Calculations on the monoclinic Bi$_2$Pd (110) surface (d$_{slab}$ = 8.2 Å) with PBE yield a mean distance to the closest neighbouring atom of 2.788 angstrom, a film thickness measured between the outermost atomic centers of 7.107 angstrom and a smallest interatomic separation of 2.740 angstrom. With PBE, we obtain for a (110) thin film of TiSi (approx. thickness 7 Å, B instead of the outermost Si) a mean distance to the closest neighbouring atom of 2.276 angstrom, a vertical distance between the top and bottom atoms of 4.811 angstrom and a distance from a substituted site to the nearest host atom in the film of 2.119 angstrom. With PBEsol, we obtain for the B32 LiZn (111) surface (d$_{slab}$ = 10.5 Å) a mean distance to the closest neighbouring atom of 2.560 angstrom, a film thickness measured between the outermost atomic centers of 9.226 angstrom and a smallest interatomic separation of 2.536 angstrom. Calculations on the NiAs-type SnCu (10-10) surface (d$_{slab}$ = 3.6 Å) with PBEsol yield a mean distance to the closest neighbouring atom of 2.531 angstrom, a film thickness measured between the outermost atomic centers of 1.807 angstrom and a smallest interatomic separation of 2.490 angstrom. With PBEsol, we obtain for a (110) thin film of AuIn$_2$ (approx. thickness 9 Å, Pt instead of the outermost Au) a mean distance to the closest neighbouring atom of 2.735 angstrom, a vertical distance between the top and bottom atoms of 6.952 angstrom and a distance from a substituted site to the nearest host atom in the film of 2.675 angstrom. With LDA, we obtain for the (0001) surface of Ti2O3 (R-3c) (6.9 Å film) a mean distance to the closest neighbouring atom of 1.894 angstrom, a film thickness measured between the outermost atomic centers of 5.563 angstrom and a smallest interatomic separation of 1.806 angstrom. Calculations on the L12 MnPt$_3$ (111) surface (d$_{slab}$ = 6.8 Å) with PBE yield a mean distance to the closest neighbouring atom of 2.752 angstrom, a film thickness measured between the outermost atomic centers of 4.624 angstrom and a smallest interatomic separation of 2.731 angstrom. Calculations on the hexagonal SnGe (10-10) surface (P6$_3$/mmc, hexagonal) (d$_{slab}$ = 10.7 Å) with PBE yield a mean distance to the closest neighbouring atom of 2.878 angstrom, a film thickness measured between the outermost atomic centers of 9.422 angstrom and a smallest interatomic separation of 2.857 angstrom.